DFT results

Q: What does PW91 give for ScInN₂ [P4/mmm, #123] (-3% uniaxial deformation along [110])?
A: The volume is 12.2 Å³ per atom.

Task: estimate the DFT-LDA result for ScIn₃O₆ [R3, #146] (remark: doubtful).
Answer: hole mass (harmonic mean over directions) 2.073 m_e

Q: What does r2SCAN meta-GGA give for InGa₅P₆ [R3, #146] (remark: doubtful: it includes the strain energy of another functional's geometry)?
A: The formation energy is -0.47 eV per atom.

Q: What does DFT (PBEsol) give for La₂AlNiO₆ [P4/mmm, #123] (biaxially strained by +0.5% in the (001) plane)?
A: The calculated band gap is 0.00 eV.

Experiment gives unstrained La (phase not stated) a density of 6200 kg/m³ (polycrystal, 100 K).
Q: What does DFT (PBEsol) give for hcp lanthanum metal (biaxially strained by -1.6% in the (0001) plane)?
A: The lattice constant a is 3.608 Å, the lattice constant c is 5.993 Å, the density is 6.829 g/cm³, the mean distance to the nearest neighbour is 3.608 Å, the shortest distance from La to its first shell of neighbours is 3.608 Å and the longest distance from La to its first shell of neighbours is 3.649 Å.

Task: estimate the HSE06 hybrid DFT result for TlGa₃AlAs₅ [R3m, #160].
Answer: calculated band gap 0.28 eV

Q: What does DFT (PBEsol) give for cobalt(II) metavanadate (CoV₂O₆) [C2/m, #12]?
A: The formation energy is -2.01 eV per atom.

Q: What does DFT-LDA give for B2NSb [P-6m2]?
A: The volume is 14.7 Å³ per atom.

Task: estimate the DFT (PBEsol) result for TaNbP2 [P-6m2] (+2.25% biaxial strain in the (0001) plane).
Answer: volume 16.0 Å³ per atom

Q: What does HSE06@PBE give for Dion–Jacobson layered perovskite rubidium calcium niobate?
A: The calculated band gap is 3.55 eV.

Task: estimate the DFT (PBE) result for SnSiC₂ [R3m, #160].
Answer: calculated band gap 0.97 eV

Q: What does DFT (PBE) give for Li₄CoF₇ [F4̄3m, #216] (biaxially strained by +0.75% in the (001) plane)?
A: The density is 2.482 g/cm³.